Computed values

Q: What does GGA-PBEsol give for carbon on the nitrogen site (site 2 of 4) in monoclinic Sc7YN8 (space group P2/m, monoclinic) (1 out of 16)?
A: The unit cell dimension a is 5.557 angstrom, the unit-cell parameter b is 3.205 angstrom, the cell length c is 10.64 angstrom, the average bond length at the dopant site (6 nearest neighbors) is 2.270 angstrom and the volume change per atom is 0.778 %.

Task: estimate the GGA-PBEsol result for S substituting for Se in a sheet of PtSe2 (1 in 24).
Answer: unit cell dimension a 3.693 angstrom, z_max − z_min of the atomic positions 2.648 angstrom, average bond length at the dopant site (3 nearest neighbors) 2.391 angstrom and areal strain based on area per atom -0.416 %

Task: estimate the GGA-PBEsol result for the (11-20) rhombohedral AlInAsSb surface (space group R3m, rhombohedral) (3.9-Å-thick slab).
Answer: calculated smallest valence-to-conduction band gap at the same k-point 1.164 eV

Task: estimate the PBE+D3(BJ) result for a sheet of Mg2ZnCl6 (space group C2/m) (2 layers).
Answer: valence band maximum below the vacuum level 8.0 eV

Task: estimate the PBE0 result for monoclinic Ge4Bi3SbTe10 (space group Pm, monoclinic) (remark: doubtful: it includes the strain energy of another functional's geometry).
Answer: excess enthalpy over a mechanical mixture of Cm Ge2Sb2Te5 and Cm Ge2Bi2Te5 -1.352 meV atom⁻¹

Q: What does r2SCAN+D3(BJ)-ATM give for Sn substituting for Nb in Ta2NbWMo2 (space group Cmm2) (1 in 4) (remark: doubtful: it includes the strain energy of another functional's geometry)?
A: The substitution energy E_sub is 0.7 eV.

Q: What does GGA-PBE give for the (100) monoclinic Co3Fe surface (space group P2/m, monoclinic) (8.4-Å-thick slab)?
A: The WF is 4.4 eV.

Task: estimate the GGA-PBEsol result for rhombohedral Ga5PAs4 (space group R3m, rhombohedral).
Answer: unit cell dimension a 3.971 angstrom and cell length c 48.63 angstrom

Q: What does rev-vdW-DF2 give for a neutral missing boron atom in orthorhombic boron nitride (BN) (space group Fmm2, orthorhombic) (24-atom supercell) (remark: doubtful: the moment doesn't fit the electron count, so bands are partly filled on this k-mesh)?
A: The net spin magnetization integrated over the cell is 2.5 μ_B and the highest spin moment of any atom is 0.574 μ_B.

Task: estimate the PBE+D3 result for a (111)-oriented surface of cubic copper(I) oxide (Cu2O) (space group Pn-3m, cubic) (9.8-Å-thick slab).
Answer: electron affinity 4.3 eV
Experiment gives Cu2O (cuprite, Pn-3m) an electron affinity of 3.1 eV (300 K, approximate value).

Task: estimate the rev-vdW-DF2 result for neutral interstitial boron in body-centered cubic niobium (32-atom supercell).
Answer: near-Fermi-level density of states (DOS, window half-width ≈ 0.4 eV) 1.191 states/eV per atom

Task: estimate the GGA-PBEsol result for Pt substituting for Pd in PdSe2 (space group Pa-3) (1 in 8).
Answer: unit cell dimension a 6.150 angstrom, average bond length at the dopant site (6 nearest neighbors) 2.548 angstrom and volume change per atom -0.144 %